{"formula": "LiMnF4", "sg": "Pbcn", "xc": "PBE+U", "largest spin moment on one atom [μB]": 3.860}
{"formula": "NaNiAsO4", "sg": "R-3", "xc": "PBE+U", "largest spin moment on one atom [μB]": 1.790}
{"formula": "MnP-type iron(III) phosphide", "sg": "Pnma", "experiment": "ordered moment 0.37 μB (for Fe, 4.2 K, Fe II site)", "xc": "DFT-PBE", "largest spin moment on one atom [μB]": 0.629}
{"formula": "V3O5F", "sg": "Pc", "xc": "DFT-r2SCAN", "largest spin moment on one atom [μB]": 1.740}
{"formula": "CrTaNbC3", "sg": "Amm2", "case": "spins ferromagnetic", "xc": "DFT-PBE", "largest spin moment on one atom [μB]": 2.352}
{"formula": "CsVAs2Te7", "sg": "C2", "xc": "BLYP", "largest spin moment on one atom [μB]": 1.735}
{"formula": "NbTi3O8", "sg": "C222", "xc": "DFT-PBE", "largest spin moment on one atom [μB]": 0.107}
{"formula": "Mg2Cr3CoO8", "sg": "C2/m", "xc": "PBE+U", "largest spin moment on one atom [μB]": 2.940}